## L12 Fe$_3$Pt (Pm$\bar{3}$m), Cu$_{\mathrm{Fe}}$ defect, 1 of 24 replaced
PET-OMat-S (machine-learned potential) results
energy of substitution: 0.02 eV

## GdPd$_2$Ga$_3$ (P6/mmm)
GGA-PBEsol results
elastic stiffness constant C$_{13}$: 85.80 GPa
elastic stiffness constant C$_{33}$: 240.2 GPa
elastic stiffness constant C$_{44}$: 58.97 GPa
max. atomic spin moment m$_s$: 6.990 μB
ν$_{VRH}$: 0.292
polycrystalline longitudinal sound velocity: 4.648 km s⁻¹

## Cd$_5$S$_2$Se$_3$ (Imm2)
HSE results
V/N: 27.6 A^3/atom

## U2PtC2 (I4/mmm), (110) surface, 7.4 Å film
r²SCAN results
DOS near E$_F$ (about ±0.2 eV): 1.133 states/eV per atom
spin polarisation in the vicinity of the Fermi level: 71.45 %
max. atomic spin moment m$_s$: 1.924 μB

## Y$_{12}$SiGeTe$_6$Se$_4$ (C2/m)
PET-MAD-S 1.6 (machine-learned potential) results
enthalpy of formation: -1.70 eV per atom

## TiCo2NiSi5 (P3m1), Mn substituting for Ti, 1 in 4
MS-PBEl results
remark: doubtful: it includes the strain energy of another functional's geometry
energy of substitution: 0.98 eV

## Rb2P2MnS6 (P21/c), (010) surface, 6.1 Å film
r²SCAN results
E$_{vac}$ − E$_{CBM}$: 2.28 eV

## AlBAs$_2$ (P$\bar{4}$m2), Sn$_{\mathrm{B}}$ defect, 1 of 8 replaced
DFT-LDA results
calculated largest energy gap near the Fermi level: 0.542 eV
calculated energy of the lowest unoccupied state relative to the highest occupied state: 0.000 eV

## Pb5SnTe6 (C2/m)
PET-OMat-S (machine-learned potential) results
enthalpy of formation: -0.39 eV per atom

## B20 PdAl, Ir$_{\mathrm{Al}}$ defect, 1 of 16 replaced
DFT-LDA results
DOS near E$_F$ (about ±0.4 eV): 0.378 states/eV per atom

## Mg$_2$Cd$_2$HgS$_5$ (Cm), (010) surface plane, d$_{slab}$ = 8.2 Å
GGA-PBEsol results
ionization energy: 6.17 eV

## Ca2MgPAs (Cmc21), (100) surface, 8.4 Å film
OFR2 results
calculated smallest valence-to-conduction band gap at the same k-point: 0.769 eV

## YZr3Al8 (P3m1), Na substituting for Zr (next to 12 Al, 3 Y and 1 Zr), 1 in 9
OFR2 results
remark: doubtful: it includes the strain energy of another functional's geometry
energy of substitution: 1.47 eV

## FeCo$_8$Ni$_3$ (P$\bar{3}$1m), (10$\bar{1}$0) surface plane, d$_{slab}$ = 11.1 Å
r2SCAN+rVV10 results
DOS near E$_F$ (about ±0.2 eV): 0.803 states/eV per atom
spin polarisation in the vicinity of the Fermi level: -67.60 %
max. atomic spin moment m$_s$: 2.891 μB

## Tl$_2$MnBr$_2$Cl$_4$ (I4/mmm)
r²SCAN results
max. atomic spin moment m$_s$: 3.034 μB
mixing energy relative to Tl$_2$MnBr$_6$ and Tl$_2$MnCl$_6$ in the Fm$\bar{3}$m structure: 0.762 meV per atom

## RbCrSnSe$_4$ (Pm), V$_{\mathrm{Se}}^{×}$ defect (site 1 of 4), periodic cell with 28 atoms
PBEsol+DMFT results
largest screened d-shell local moment in the paramagnetic phase: 3.897 μB
largest equal-time local magnetic moment of any d shell: 4.018 μB

## Ta$_3$C$_2$ (R$\bar{3}$c), (10$\bar{1}$1) surface plane, d$_{slab}$ = 9.0 Å
GGA-PBEsol results
DOS near E$_F$ (about ±0.2 eV): 0.540 states/eV per atom

## Cs$_2$MgBr$_2$Cl$_2$ (I4/mmm)
GGA-PBEsol results
static dielectric constant κ: 7.0

## scheelite LuPO$_4$, (001) surface plane, d$_{slab}$ = 8.2 Å
HISS results
calculated smallest valence-to-conduction band gap at the same k-point: 7.590 eV
measured: bulk LuPO4 (I41/amd): band gap 8.27 eV (approximate value)

## V2SnO6 (P-31m), neutral Sn interstitial, 27-atom cell
HSE12s results
cell spin magnetic moment: 10 μB
max. atomic spin moment m$_s$: 1.357 μB

## MgMn$_2$Cl$_6$ (C2/m), two-dimensional crystal, 1 monolayer
rVV10 results
remark: not the ground state
cleavage energy: 0.24 J/m²

## LiAuS$_2$ (C2/m), (100) surface plane, d$_{slab}$ = 13.4 Å
AM05 results
surface energy per unit area: 0.23 J/m²

## Ra2TeF2 (I4/mmm), Sb substituting for Te, 1 in 5
GGA-PBEsol results
remark: doubtful: the cell's symmetry or starting geometry may have kept it from a lower structure
energy of substitution: 2.41 eV

## Hf2VCN2 (P3m1), Ti substituting for Hf (next to 6 N), 1 in 8
BEEF-vdW results
remark: doubtful: it includes the strain energy of another functional's geometry
energy of substitution: 0.06 eV